## theta-Al₂O₃, F atom occupying an O lattice site next to a F atom occupying an O lattice site (FO–FO), lowest-energy configuration for each charge state
DD-r2SCAN results
remark: the pair may not be bound; not checked against measurements
lowest principal value of the elastic dipole (positive if it expands the crystal) (charge +2, Fermi level at the valence band top): 1.0 eV
middle principal value of the elastic dipole (positive if it expands the crystal) (charge +2, Fermi level at the valence band top): 5.8 eV
highest principal value of the elastic dipole (positive if it expands the crystal) (charge +2, Fermi level at the valence band top): 8.0 eV